Computed values

compound, space group, system, method, remark, result
cubic Na14LiBa14N6(110) slab, #225, "top layer 2 Ba, then a half-occupied layer of Na and 2 Ba", r²SCAN, -, tensile surface stress averaged over directions 0.1 N/m
MnCo2Al3, P4/mmm, "(001) surface, ending in Mn over Al", r²SCAN, -, work function 3.7 eV
cubic NbRhGe, #216, "vacant germanium site (Va_Ge), growth conditions most conducive to defect formation", r2SCAN with HSE06 band edges, further charges may be stable, formation energy with Fermi level in mid gap 3.44 eV
monoclinic Ta2V2C3(100) slab, #12, "top layer C, then Ta and, on the other side, top layer Ta, then V", r²SCAN, -, mean surface energy 3.43 J/m²; mean tensile surface stress averaged over directions 1.0 N/m
orthorhombic LaGaOS2(011) slab, #57, "top layer GaS, then La", r²SCAN, -, calculated gap at face 2.33 eV
tetragonal Sc2Pd2In(110) slab, #127, "top layer Sc, then Pd", r²SCAN, -, work function 3.3 eV
PbCl2-type BaBrCl, Pnma, "(101) surface, ending in Br over Ba", r2SCAN+rVV10, -, filled surface states above valence top 0.68 eV; tensile surface stress averaged over directions 0.1 N/m
In2SnBi2, C2/m, "(113) surface, ending in In (out of InBi) over Bi (out of InBi) and In", r2SCAN+rVV10, -, tensile surface stress averaged over directions 0.5 N/m
orthorhombic BiMg2VO6, #63, "neutral vacant oxygen site (Va_O), 8e site (0.17, 0, 0), under O-rich conditions", r²SCAN, -, formation energy 4.6 eV
In0.75Mo0.25P, #216, random-alloy phase, r2SCAN+rVV10, -, mean nearest neighbour distances (In–P) 2.55 Å; mean nearest neighbour distances (Mo–P) 2.39 Å
β-GaAlO3, -, "aluminum-on-gallium antisite defect (Al_Ga), growth conditions most conducive to defect formation", r2SCAN with HSE06 band edges, -, formation energy with Fermi level in mid gap -0.01 eV
Al7BN8, Cm, interstitial Al, HSE06, -, zero phonon line (electron capture at charge +3) 2.91 eV; relaxation energy (electron capture at charge +3) 1.21 eV; mean phonon energy (electron capture at charge +3) 80 meV; lower bound on the Huang Rhys factor (electron capture at charge +3) 15.1; classical barrier to nonradiative capture (electron capture at charge +3) 0.60 eV; emission peak if radiative (electron capture at charge +3) 1.70 eV